- BaAu2SnS4 (I222, orthorhombic): r²SCAN+rVV10 lattice thermal conductivity along a at 300 K by the Boltzmann equation in r2SCAN 1.69 W/(m K), lattice thermal conductivity along b at 300 K by the Boltzmann equation in r2SCAN 0.65 W/(m K), lattice thermal conductivity along c at 300 K by the Boltzmann equation in r2SCAN 1.29 W/(m K), free path beyond which half of the heat is carried at 300 K by the Boltzmann equation in r2SCAN 14.0 nm, mean lattice thermal conductivity with one isotope of each element at 300 K by the Boltzmann equation in r2SCAN 1.22 W/(m K), share of the heat-carrying phonons' scattering that is by four-phonon collisions at 300 K by the Boltzmann equation in r2SCAN 13.7 %